amorphous SnO2-ZnO-HfO2 (35 mol% ZnO and 26 mol% HfO2, balance SnO2) / r²SCAN (remark: a learned potential made the glass) / static dielectric constant 15.2
amorphous Al2O3-HfO2-La2O3 (28.6 mol% Al2O3 and 21.8 mol% La2O3, balance HfO2) / r²SCAN (remark: a learned potential made the glass) / static dielectric constant 17.3
amorphous SiO2-B2O3-Li2O (16.7 mol% B2O3 and 16.7 mol% Li2O, balance SiO2) / r²SCAN with HSE06's shift (remark: a learned potential made the glass) / theoretical Tauc gap 7.33 eV / refractive index at 633 nm 1.511
amorphous Al2O3-La2O3-ZrO2 (34.9 mol% La2O3 and 16.5 mol% ZrO2, balance Al2O3) / r²SCAN+rVV10 (remark: a learned potential made the glass) / density 4.787 g/cm³ / Young's modulus 102 GPa / mean coordination of the cations 5.47 / mean bond length 2.164 Å / formation energy -3.49 eV/atom
amorphous Al2O3-La2O3-SiO2 (36.4 mol% La2O3 and 18.2 mol% SiO2, balance Al2O3) / HSE06 (remark: a learned potential made the glass) / theoretical gap with tail states 5.30 eV
amorphous La2O3-HfO2-Al2O3 (36.2 mol% La2O3 and 17.7 mol% Al2O3, balance HfO2) / r²SCAN+rVV10 (remark: a learned potential made the glass) / density 6.654 g/cm³ / Young's modulus 99.9 GPa / mean coordination of the cations 6.17 / mean bond length 2.266 Å / formation energy -3.65 eV/atom
amorphous Al2O3-SiO2-Na2O (42.6 mol% Al2O3 and 12.4 mol% Na2O, balance SiO2) / r²SCAN (remark: a learned potential made the glass) / static dielectric constant 6.09
amorphous Al0.58Si0.35Ba0.07O0.82N0.55 / r²SCAN with HSE06's shift (remark: a learned potential made the glass) / theoretical Tauc gap 4.79 eV / refractive index at 633 nm 1.814
amorphous SiO0.78N0.81 / r²SCAN (remark: a learned potential made the glass) / static dielectric constant 6.29
amorphous Hf0.85Al0.15O1.35N0.38 / r²SCAN with HSE06's shift (remark: a learned potential made the glass) / theoretical Tauc gap 4.00 eV / refractive index at 633 nm 2.210
amorphous Al2O3-SiO2-CaO (38.6 mol% SiO2 and 18.6 mol% CaO, balance Al2O3) / r²SCAN+rVV10 (remark: a learned potential made the glass) / density 2.813 g/cm³ / Young's modulus 100 GPa / mean coordination of the cations 4.61 / mean bond length 1.876 Å / formation energy -3.17 eV/atom
amorphous SiO2-Al2O3-B2O3-MgO (22.4 mol% MgO, 18.4 mol% Al2O3 and 13.2 mol% B2O3, balance SiO2) / r²SCAN+rVV10 (remark: a learned potential made the glass) / density 2.535 g/cm³ / Young's modulus 81.5 GPa / mean coordination of the cations 4.05 / mean bond length 1.722 Å / formation energy -2.95 eV/atom
amorphous Si62Al38 oxynitride with 57% N / r²SCAN (remark: a learned potential made the glass) / static dielectric constant 8.40
amorphous ZnO-SnO2-Ga2O3 (21.6 mol% SnO2 and 8.1 mol% Ga2O3, balance ZnO) / r²SCAN with HSE06's shift (remark: a learned potential made the glass) / refractive index at 633 nm 2.037
amorphous Se82S13Sb5 / r²SCAN with HSE06's shift (remark: a learned potential made the glass; this method failed a lab check: Tauc gap, between like materials) / theoretical Tauc gap 1.51 eV
amorphous Si0.87Zr0.13O2 / r²SCAN with HSE06's shift (remark: a learned potential made the glass) / theoretical Tauc gap 6.05 eV / refractive index at 633 nm 1.527
amorphous Se89P11 / r²SCAN with HSE06's shift (remark: a learned potential made the glass; this method failed a lab check: Tauc gap, between like materials) / theoretical Tauc gap 1.55 eV
amorphous Sn51In41W8 oxide / r²SCAN (remark: a learned potential made the glass) / static dielectric constant 15.7
amorphous Ge33As28Se23S16 / r²SCAN+rVV10 (remark: a learned potential made the glass) / density 4.305 g/cm³ / Young's modulus 29.1 GPa / mean coordination 2.94 / mean bond length 2.409 Å / formation energy -0.0836 eV/atom
amorphous Ge36Si29Se28S7 / r²SCAN with HSE06's shift (remark: a learned potential made the glass; this method failed a lab check: Tauc gap, between like materials) / theoretical Tauc gap 1.14 eV
amorphous Ge37S25Se22As16 / r²SCAN (remark: a learned potential made the glass) / static dielectric constant 13.4
amorphous SiO2-ZrO2-Al2O3-La2O3 (29.1 mol% ZrO2, 10.9 mol% Al2O3 and 10.3 mol% La2O3, balance SiO2) / r²SCAN+rVV10 (remark: a learned potential made the glass) / density 3.940 g/cm³ / Young's modulus 88.2 GPa / mean coordination of the cations 5.03 / mean bond length 2.001 Å / formation energy -3.31 eV/atom
amorphous Al62Si38 oxynitride with 22% N / r²SCAN with HSE06's shift (remark: a learned potential made the glass) / theoretical Tauc gap 5.24 eV / refractive index at 633 nm 1.710
amorphous Y0.83Si0.17O0.74N0.56 / r²SCAN (remark: a learned potential made the glass) / static dielectric constant 18.7
amorphous Si62B27Ba11 oxynitride with 19% N / r²SCAN (remark: a learned potential made the glass) / static dielectric constant 5.97
amorphous Si0.4B0.08C0.52 (2.400 g/cc) / r²SCAN+rVV10 (remark: a learned potential made the glass) / Young's modulus 216 GPa / mean bond length 1.866 Å / formation energy 0.293 eV/atom / pressure -9.6 GPa
amorphous Ta2O5-doped HfO2 (19 mol% Ta2O5) / r²SCAN with HSE06's shift (remark: a learned potential made the glass) / theoretical Tauc gap 4.88 eV / refractive index at 633 nm 2.117
amorphous Si0.92Zr0.08O2 / r²SCAN with HSE06's shift (remark: a learned potential made the glass) / theoretical Tauc gap 6.62 eV / refractive index at 633 nm 1.518
amorphous Ge41As26Se20S13 / r²SCAN with HSE06's shift (remark: a learned potential made the glass) / refractive index at 1550 nm 3.780
amorphous ZrO2-HfO2-SiO2-Y2O3 (17.9 mol% HfO2, 17.9 mol% SiO2 and 5.3 mol% Y2O3, balance ZrO2) / r²SCAN with HSE06's shift (remark: a learned potential made the glass) / theoretical Tauc gap 5.32 eV / refractive index at 633 nm 2.037
amorphous Si0.67Zr0.17Al0.09Ca0.07O1.19N0.46 / r²SCAN (remark: a learned potential made the glass) / static dielectric constant 8.93
amorphous HfO2-Al2O3-BaO (21.8 mol% BaO and 14.9 mol% Al2O3, balance HfO2) / r²SCAN+rVV10 (remark: a learned potential made the glass) / density 7.115 g/cm³ / Young's modulus 105 GPa / mean coordination of the cations 6.04 / mean bond length 2.223 Å / formation energy -3.54 eV/atom